Computed values

compound, space group, case, theory, remark, substitutional energy [eV]
Sc4Rh2CoZn, No. 166, "substitutional Ag on the Rh site, on 1 of 8 sublattice sites", r2SCAN+rVV10, -, 1.62
L10 TiAl, -, "substitutional Pb on the Al site, on 1 of 16 sublattice sites", TM, doubtful: it includes the strain energy of another functional's geometry, 0.94
D022 TaAl3, -, "substitutional Au on the Al site (site 1 of 2), on 1 of 27 sublattice sites", rev-vdW-DF2, doubtful: it includes the strain energy of another functional's geometry, 0.50
B1 ScSe, -, "substitutional Ge on the Sc site, on 1 of 16 sublattice sites", rMS-RPBEl, doubtful: it includes the strain energy of another functional's geometry, 3.24
TaS2, No. 166, "substitutional Ag on the Ta site, on 1 of 8 sublattice sites", HSE06+D3(BJ), -, 4.75
MgZnO2, I-42d, "Ga substituting for Zn, under +0.75% of biaxial strain in the (001) plane, 1 in 8", HSE06, doubtful: it includes the strain energy of another functional's geometry, 0.59
LaIrAl3, No. 107, "substitutional Gd on the La site, on 1 of 5 sublattice sites", PET-OMat-S (machine-learned potential), -, 0.15
MnRh2Ga, No. 225, "substitutional Co on the Mn site, on 1 of 8 sublattice sites", PBEsol, -, 0.86